compound, space group, case, functional, remark, result
β-silicon carbide, -, "niobium-on-carbon substitution (Nb_C), q = +1, Nb displaced from the lattice site after relaxation", GGA-PBEsol, "from a small supercell, whose images affect the defect strongly", distance r(Nb–Si) to the 3 nearest Si atoms adjacent to Nb or to its site before relaxation 2.30 Å; spring constant for stretching between niobium and each of the 3 closest silicon atoms adjacent to it or to its initial position 16.4 eV/Å²; distance r(Nb–C) to the 3 nearest C atoms adjacent to Nb or to its site before relaxation 2.34 Å; spring constant for stretching between niobium and each of the 3 closest carbon atoms adjacent to it or to its initial position 5.7 eV/Å²; Nb–Si distance (4th nearest Si among the neighbors of Nb and of its original site) 2.72 Å; Nb–Si stretching force constant for the 4th nearest Si among the neighbors of Nb and of its initial site 4.3 eV/Å²
phenol adsorbed on bare Cu(111), -, "coverage 1.14 × 10¹⁴ cm⁻², molecular state", r2SCAN+rVV10, this method missed its lab check, adsorption energy E_ads (negative = exothermic) -0.96 eV
InGaZnO4 with an amorphous structure, -, "O atom (neighbours Ga at 1.87 Å (which has 3 O), Ga at 1.91 Å (4 O), In at 2.21 Å (5 O); 1.79 Å from the defect) at an O vacancy holding one H (charge 0; as H on metal; the missing O was bonded to 3 In and 1 Ga; nearest metals Ga at 1.7 Å, In at 2.0 Å, In at 2.3 Å, In at 2.5 Å and Ga at 3.4 Å)", HSE06 on r2SCAN geometries, not checked against measurements; a learned potential made the glass; this form is never the stable one in HSE06, contact hyperfine parameter for O-17 -75.8 MHz; smallest-magnitude ¹⁷O A-tensor principal component -66.9 MHz; oxygen-17 principal hyperfine parameter A of intermediate magnitude -67.2 MHz; principal value of A(¹⁷O) with the largest magnitude -93.4 MHz
the (031) twin boundary in C54 TiSi2, -, with a the shortest axis and c the longest, r²SCAN, -, minimum Si-Si distance 2.49 Å; nearest-neighbor Si-Ti distance (shortest) 2.53 Å; minimum Ti-Ti distance 2.79 Å
[SiO(OH)3]⁻ + C2H2O4 = [Si(C2O4)(OH)3]⁻ + H2O (aqueous), -, "ligand, in any protonation state: oxalate", ωB97M-V/SMD//B3LYP-D4 with no outer waters, "not checked against measurements, and ωB97M-V/SMD's mean absolute error on binding constants is 8.1 log units", log_10 K (25 °C) 12.3; standard-state reaction Gibbs free energy (25 °C) -70.5 kJ/mol
monoclinic HfO2, P21/c, "interstitial O next to interstitial O, charge -1, spin 1/2, about C1 symmetry, nucleus: Hf with 8 O at 2.05 to 2.33 Å, 2.16 Å from the atom with the most spin", r2SCAN on HSE06 geometries, this charge is never the stable one; the isotropic part lacks core polarization, ¹⁷⁷Hf isotropic hyperfine parameter a_iso -18.7 MHz; ¹⁷⁷Hf anisotropic hyperfine parameter b (A∥ = a + 2b) -0.60 MHz
isolated Rh adatom on Cl-covered Si(111) (Cl bound 1:1 to the top-layer Si atoms), -, -, HSE06+D3(BJ)//r2SCAN+rVV10, "the same calculation in r2SCAN+rVV10 missed its lab check on metal adatoms; the adatom is metastable, as it's lower once it enters or rearranges the surface; it lies within the top layers, so is no ordinary adatom; may depend on the cell and k-mesh", "adatom adsorption energy E_ads (gas-phase atom as zero, negative if bound) -4.257 eV"
C2H5 adsorbed on the Co/Si termination of CoSi2(110), -, -, RPBE//rev-vdW-DF2, the same calculation in rev-vdW-DF2 missed its lab check, "E_f (vs. CH4(g), H2(g)) 1.44 eV"